First-principles data

- bare α-quartz SiO2(0001), closed by siloxane bridges, reaction WF6 → WF5* + F* (dissociative adsorption), 1.44 nm² cell: transition-state theory on rev-vdW-DF2//r2SCAN+rVV10 (remark: r2SCAN+rVV10 missed its lab check on barriers; may be largely strain) log10 of the gas-surface reaction rate per available site (s⁻¹) at a reactant partial pressure of 1 Torr and 100 °C -31.7, log10 of the gas-surface reaction rate per available site (s⁻¹) at a reactant partial pressure of 1 Torr and 200 °C -24.8, log10 of the gas-surface reaction rate per available site (s⁻¹) at a reactant partial pressure of 1 Torr and 300 °C -20.3, log10 of the gas-surface reaction rate per available site (s⁻¹) at a reactant partial pressure of 1 Torr and 400 °C -17.1, log10(k/s⁻¹) from the adsorbed state at 100 °C -23.1, log10(k/s⁻¹) from the adsorbed state at 200 °C -15.8
- amorphous Si<sub>3</sub>N<sub>4</sub> slab bearing 4.3 NH<sub>2</sub> and 4.3 NH per square nanometer of surface, etch step (*N)3Si(NH2) + HCl(g) → (*N)3SiCl + NH3(g) (HCl replacing NH2), at the Si that starts bonded to N at 1.72, N at 1.75, N at 1.77 and N at 1.77 Å, whose 1.72 Å bond breaks, 1.16 nm² cell: transition-state theory on rev-vdW-DF2//r2SCAN+rVV10 (remark: r2SCAN+rVV10 missed its lab check on barriers; a higher saddle may lie on the way; its edge-sharing tetrahedra may be unusually reactive; one patch of a glass that a learned potential made; one site of one small amorphous model; the saddle covers only a later part of the step; the surface is metastable, as it has a lower form) log10 of the forward rate per vacant site (s⁻¹) from the gas at a reactant partial pressure of 1 Torr and 600 °C -0.4, log10(k/s⁻¹) for barrier crossing from the adsorbed state at 25 °C -15.1, log10(k/s⁻¹) for barrier crossing from the adsorbed state at 250 °C -2.9, log10(k/s⁻¹) for barrier crossing from the adsorbed state at 600 °C 3.7
- otherwise hydrogen-terminated Si(001) 2x1 surface with rebonded SB-type steps, reaction BCl3(g) → BCl2* + Cl* (dissociative adsorption) at the two atoms of the upper terrace's last dimer (bare Si and bare Si), 4.73 nm² cell: transition-state theory on r2SCAN+rVV10 (remark: this method missed its lab check on barriers; a bare dimer is flat rather than buckled in some state; a barrierless path may exist) log10 of the rate in s⁻¹ per unoccupied site for gas-phase reactant at 1 Torr crossing the barrier at 400 °C 3.9, log10 of the rate in s⁻¹ per unoccupied site for gas-phase reactant at 1 Torr crossing the barrier at 600 °C 3.6, log10 of the rate in s⁻¹ per unoccupied site for gas-phase reactant at 1 Torr crossing the barrier at 800 °C 3.5, log10 of the rate in s⁻¹ per unoccupied site for gas-phase reactant at 1 Torr crossing the barrier at 1000 °C 3.4
- bare InAs(110), etch step CH3Cl(g) → CH3 (on 1 As) + Cl (on 1 In) (CH3Cl breaking its C-Cl bond), 1.57 nm² cell: transition-state theory on rev-vdW-DF2//r2SCAN+rVV10 (remark: not checked against measurements) log10 of the forward rate per vacant site (s⁻¹) from the gas at a reactant partial pressure of 1 Torr and 25 °C 0.4, log10 of the forward rate per vacant site (s⁻¹) from the gas at a reactant partial pressure of 1 Torr and 250 °C 1.1, log10 of the forward rate per vacant site (s⁻¹) from the gas at a reactant partial pressure of 1 Torr and 600 °C 1.8, log10(k/s⁻¹) for barrier crossing from the adsorbed state at 25 °C 3.1, log10(k/s⁻¹) for barrier crossing from the adsorbed state at 250 °C 6.8, log10(k/s⁻¹) for barrier crossing from the adsorbed state at 600 °C 8.8
- chlorine-passivated (2×1) reconstruction of the germanium (001) surface, outside the reaction site, reaction SiHCl3(g) → SiCl3* + H* (dissociative adsorption) at the two atoms of one dimer (bare Ge and bare Ge), 2.56 nm² cell: transition-state theory on rev-vdW-DF2//r2SCAN+rVV10 (remark: r2SCAN+rVV10 missed its lab check on barriers) log10 of the rate in s⁻¹ per unoccupied site for gas-phase reactant at 1 Torr crossing the barrier at 300 °C -3.6, log10 of the rate in s⁻¹ per unoccupied site for gas-phase reactant at 1 Torr crossing the barrier at 400 °C -2.9, log10 of the rate in s⁻¹ per unoccupied site for gas-phase reactant at 1 Torr crossing the barrier at 500 °C -2.4, log10(k/s⁻¹) from the adsorbed state at 300 °C 2.8, log10(k/s⁻¹) from the adsorbed state at 400 °C 4.2, log10(k/s⁻¹) from the adsorbed state at 500 °C 5.2
- fluorinated rutile SnO2(110), with 9.3 F per nm², ligand transfer F* + HCl → Cl* + HF, which hands Cl to a top Sn atom (originally bonded to 5 O and 1 F), 1.29 nm² cell: transition-state theory on rev-vdW-DF2//r2SCAN+rVV10 (remark: r2SCAN+rVV10 missed its lab check on barriers; sensitive to the slab's thickness) base-10 logarithm of the forward rate per unoccupied site in s⁻¹, from the gas at 1 Torr, 150 °C -4.3, base-10 logarithm of the forward rate per unoccupied site in s⁻¹, from the gas at 1 Torr, 250 °C -3.0, base-10 logarithm of the forward rate per unoccupied site in s⁻¹, from the gas at 1 Torr, 350 °C -2.1, log10(k/s⁻¹) from the adsorbed state at 150 °C 1.8, log10(k/s⁻¹) from the adsorbed state at 250 °C 3.6, log10(k/s⁻¹) from the adsorbed state at 350 °C 4.8
- clean (110) facet of GaSb, etch step HF(g) → F (on 1 Ga) + H (on 1 Sb) (HF splitting its H-F bond, starting over Ga and Sb), 1.58 nm² cell: transition-state theory on rev-vdW-DF2//r2SCAN+rVV10 (remark: not checked against measurements) log10 of the forward rate per vacant site (s⁻¹) from the gas at a reactant partial pressure of 1 Torr and 25 °C 4.1, log10 of the forward rate per vacant site (s⁻¹) from the gas at a reactant partial pressure of 1 Torr and 250 °C 3.5, log10 of the forward rate per vacant site (s⁻¹) from the gas at a reactant partial pressure of 1 Torr and 600 °C 3.4, log10(k/s⁻¹) for barrier crossing from the adsorbed state at 25 °C 7.1, log10(k/s⁻¹) for barrier crossing from the adsorbed state at 250 °C 9.2, log10(k/s⁻¹) for barrier crossing from the adsorbed state at 600 °C 10.4
- (100)-oriented Si<sub>0.5</sub>Ge<sub>0.5</sub> with a 2×1 surface whose dimer atoms each carry one H, etch step H2O2(g) → H2O (near the surface, with no covalent bond to it) + O (on the site's neighbour Si and a further Si), with the surface's Si-Si parted (the first reaction of H2O2 near the Ge-Si back bond of (*Ge)(*Si)(*SiH)GeH), near the site: one Si that starts bonded to Si at 2.34, Si at 2.36, Si at 2.39 and Ge at 2.40 Å, 1.22 nm² cell: transition-state theory on HSE06-D3(BJ)//r2SCAN+rVV10 with a ωB97M-V cluster correction (remark: r2SCAN+rVV10 missed its lab check on barriers; another bond may react more easily; one random arrangement of the alloy) log10 of the forward rate per vacant site (s⁻¹) from the gas at a reactant partial pressure of 1 Torr and 25 °C -16.2, log10 of the forward rate per vacant site (s⁻¹) from the gas at a reactant partial pressure of 1 Torr and 250 °C -8.4, log10 of the forward rate per vacant site (s⁻¹) from the gas at a reactant partial pressure of 1 Torr and 600 °C -3.9, log10(k/s⁻¹) for barrier crossing from the adsorbed state at 25 °C -10.1, log10(k/s⁻¹) for barrier crossing from the adsorbed state at 250 °C -0.7, log10(k/s⁻¹) for barrier crossing from the adsorbed state at 600 °C 4.3
- hydrogen-terminated Ge(001)-2×1 surface, reaction SiH2Cl2(g) + H* → SiH2Cl* + HCl(g) (exchange with a surface group; the molecule's Si atom gives one of its own H atoms to the leaving group, and takes the surface's) at a surface Sn atom next to Ge, 2.56 nm² cell: transition-state theory on ωB97M-V//r2SCAN+rVV10 with a CCSD(T) cluster correction (remark: not checked against measurements) log10 of the rate in s⁻¹ per unoccupied site for gas-phase reactant at 1 Torr crossing the barrier at 300 °C -11.2, log10 of the rate in s⁻¹ per unoccupied site for gas-phase reactant at 1 Torr crossing the barrier at 400 °C -9.1, log10 of the rate in s⁻¹ per unoccupied site for gas-phase reactant at 1 Torr crossing the barrier at 500 °C -7.5, log10(k/s⁻¹) from the adsorbed state at 300 °C -2.8, log10(k/s⁻¹) from the adsorbed state at 400 °C -0.4, log10(k/s⁻¹) from the adsorbed state at 500 °C 1.4
- HfF<sub>4</sub> in the amorphous phase, ligand transfer F* + Zn(CH3)2 → CH3* + ZnF(CH3), which hands CH3 to a top Hf atom (originally bonded to 6 F), 1.39 nm² cell: transition-state theory on HSE06-D3(BJ)//r2SCAN+rVV10 (remark: r2SCAN+rVV10 missed its lab check on barriers; one site of one small amorphous model; the products lie above the transition state) base-10 logarithm of the forward rate per unoccupied site in s⁻¹, from the gas at 1 Torr, 250 °C 4.2, base-10 logarithm of the forward rate per unoccupied site in s⁻¹, from the gas at 1 Torr, 350 °C 3.6, log10 of the rate constant of crossing the barrier in s⁻¹ from the start of the path, 150 °C 11.4, log10 of the rate constant of crossing the barrier in s⁻¹ from the start of the path, 250 °C 11.5, log10 of the rate constant of crossing the barrier in s⁻¹ from the start of the path, 350 °C 11.7
- AlN(10-10) slab whose top Al atoms each carry one NH<sub>2</sub> and whose top N atoms each carry one H, reaction N-AlMeCl* + NH2 → N-AlCl(NH2)* + Me (ligand's substitution by a radical; following N-H* + AlMe2Cl → N-AlMeCl* + CH4; the grafted Al is bonded to one N and one NH2 of the surface), 0.93 nm² cell: transition-state theory on HSE06-D3(BJ)//r2SCAN+rVV10 (remark: not checked against measurements) log10 of the gas-surface reaction rate per available site (s⁻¹) at a reactant partial pressure of 1 Torr and 100 °C -9.4, log10 of the gas-surface reaction rate per available site (s⁻¹) at a reactant partial pressure of 1 Torr and 200 °C -6.9, log10 of the gas-surface reaction rate per available site (s⁻¹) at a reactant partial pressure of 1 Torr and 300 °C -5.2, log10 of the gas-surface reaction rate per available site (s⁻¹) at a reactant partial pressure of 1 Torr and 400 °C -4.0, log10(k/s⁻¹) from the adsorbed state at 100 °C -3.7, log10(k/s⁻¹) from the adsorbed state at 200 °C -0.8
- clean MgO(100) slab, ligand transfer O* + CH3COCl → O-CO(CH3)* + Cl*, which hands Cl to a top Mg atom (originally bonded to 5 O), 1.41 nm² cell: transition-state theory on rev-vdW-DF2//r2SCAN+rVV10 (remark: not checked against measurements) base-10 logarithm of the forward rate per unoccupied site in s⁻¹, from the gas at 1 Torr, 150 °C 3.0, base-10 logarithm of the forward rate per unoccupied site in s⁻¹, from the gas at 1 Torr, 250 °C 2.5, base-10 logarithm of the forward rate per unoccupied site in s⁻¹, from the gas at 1 Torr, 350 °C 2.2, log10(k/s⁻¹) from the adsorbed state at 150 °C 10.5, log10(k/s⁻¹) from the adsorbed state at 250 °C 10.7, log10(k/s⁻¹) from the adsorbed state at 350 °C 10.9